DFT results

| crystal | space group | system | theory | remark | result |
|---|---|---|---|---|---|
| In4PAsSb2 | Pmm2, no. 25 | at 3 GPa | HSE06 | - | computed minimum direct band gap 0.590 eV |
| Hf2GaO | R3m, no. 160 | on the lattice of Ti2GaO | PBEsol | - | frequency of the lowest Γ-point optical mode (negative values denote imaginary frequencies) 95.01 cm⁻¹ |
| NaSr2InI5Br | P1, no. 1 | - | MACE-MPA-0 (machine-learned potential) | - | Hill-averaged shear modulus G_H 4.77 GPa; modulus of elasticity (Hill average) 12.89 GPa; highest Gamma-point phonon wavenumber of the calculated cell 131.1 cm⁻¹; energy relative to the composition-weighted average of NaSr2InBr6 and NaSr2InI6 in their R3 forms 1.968 meV/atom; Poisson's ratio (Hill) 0.352; polycrystalline P-wave velocity 2.349 km/s |
| Ga4B2As3Sb3 | P3m1, no. 156 | +0.5% biaxial strain in the (0001) plane | r²SCAN | - | average volume per atom 22.9 Å^3/atom |
| ZrCoNiZn | F-43m, no. 216 | +1% uniaxial strain along [111], other dimensions held | PBEsol | without LO-TO splitting | highest optical phonon frequency at Γ 230 cm⁻¹ |
| Zr3TiO | Pm-3m, no. 221 | - | HSE06 | - | average volume per atom 17.8 Å^3/atom |
| La2Zn3Hg3Si2 | C2, no. 5 | - | SOGGA | - | DOS within ~0.4 eV of E_F 0.278 states/eV per atom; energy relative to the composition-weighted average of LaZn3Si and LaHg3Si in their I4mm forms -19.31 meV/atom |
| TaCuSi2 | P4/nmm, no. 129 | - | HSE06 | - | DOS within ~0.2 eV of E_F 0.149 states/eV per atom; Hill-averaged shear modulus G_H 111.2 GPa; modulus of elasticity (Hill average) 276.6 GPa; single-crystal elastic constant C11 311.0 GPa; single-crystal elastic constant C12 147.6 GPa; single-crystal elastic constant C13 111.8 GPa |
| Li2InAlSe4 | I-4, no. 82 | - | HISS | - | CBM effective mass 0.28 m_e |
| tetragonal germanium(IV) oxide | - | -2.25% biaxial strain in the (110) plane, other dimensions held | optB88-vdW | - | E_strained − E_unstrained 19.16 meV/atom; avg. in-plane stress (+ = tension) -14.42 GPa |
| BaMgO2 | P4/nmm, no. 129 | - | PBEsol | - | static dielectric constant κ 22.3 |
| PdSeO4 | C2/c | - | PBEsol | - | computed VBM–CBM gap 1.28 eV |
| ZnHgSn2O6 | R3, no. 146 | - | PBEsol | - | CBM effective mass 0.13 m_e |
| half-Heusler ZrIrSb | - | - | PBEsol | - | long-wavelength index of refraction (isotropic average) 3.986; optical anisotropy Δn (n_e − n_o) 0.000 |
| Hf2ZrIr6Pt3 | C2/m, no. 12 | -0.75% biaxial strain in the (001) plane | PET-OMat-S (machine-learned potential) | - | average volume per atom 15.6 Å^3/atom |
| Zr3AlC | Pm-3m, no. 221 | - | HISS | - | bulk modulus 153 GPa |
| BaLuO6I | P312, no. 149 | +1% biaxial strain in the (0001) plane | PBEsol+D3(BJ) | - | average volume per atom 16.4 Å^3/atom |
| Ti5Ru | Cmmm, no. 65 | - | SOGGA | - | average volume per atom 15.7 Å^3/atom |
| Sn7C | Pmm2 | +1.5% uniaxial strain along [001] | r²SCAN | - | frequency of the lowest Γ-point optical mode (negative values denote imaginary frequencies) 37.76 cm⁻¹ |
| Cs2RbK3At6 | Cm, no. 8 | - | optB88-vdW | - | average volume per atom 52.6 Å^3/atom |
| KNa2VO4 | I-42m, no. 121 | at 7.5 GPa | HSE06 | - | computed minimum direct band gap 5.742 eV |
| K3AuI2 | I4/mmm, no. 139 | - | rev-vdW-DF2 | - | enthalpy of formation -1.25 eV per atom |
| calcium metagermanate perovskite | Pnma, no. 62 | -0.75% biaxial strain in the (100) plane | r²SCAN+D3(BJ) | - | computed VBM–CBM gap 3.10 eV |
| cadmium gallium oxide | P-42m, no. 111 | - | PBEsol | without LO-TO splitting | highest optical phonon frequency at Γ 658 cm⁻¹ |
| MgZn4S3Te2 | Imm2, no. 44 | on the lattice of CdZn4S3Te2 | vdW-DF-C09 | - | computed VBM–CBM gap 1.00 eV |
| Cu2Al5 | C2/m | - | r²SCAN | - | average distance from the Cu site to its 12 nearest neighbors 2.737 Å |
| KTlS | P3m1, no. 156 | on the lattice of RbTlS | rSCAN | - | computed VBM–CBM gap 1.78 eV |
| YZnPO | P4/nmm, no. 129 | - | PET-OMAD-S (machine-learned potential) | - | average volume per atom 15.8 Å^3/atom |
| Na4Br3I | Pm-3m | - | SG4 | - | reciprocal of the direction-averaged inverse hole effective mass 0.905 m_e; Hill-averaged shear modulus G_H 10.53 GPa; modulus of elasticity (Hill average) 26.48 GPa; single-crystal elastic constant C11 39.07 GPa; single-crystal elastic constant C12 7.80 GPa; single-crystal elastic constant C44 8.04 GPa |
| Ba3Hf2PbO9 | P-3m1, no. 164 | - | PBEsol0 | - | computed minimum direct band gap 5.912 eV; Hill-averaged shear modulus G_H 97.81 GPa; modulus of elasticity (Hill average) 246.0 GPa; single-crystal elastic constant C11 296.6 GPa; single-crystal elastic constant C12 102.1 GPa; single-crystal elastic constant C13 108.9 GPa |
| Ba3Be3AsP2H3 | R3, no. 146 | - | SG4 | - | average ε_∞ 9.489; long-wavelength index of refraction (isotropic average) 3.080; optical anisotropy Δn (n_e − n_o) -0.151 |
| ReNi2 | Cmcm, no. 63 | - | LDA | - | average volume per atom 11.4 Å^3/atom |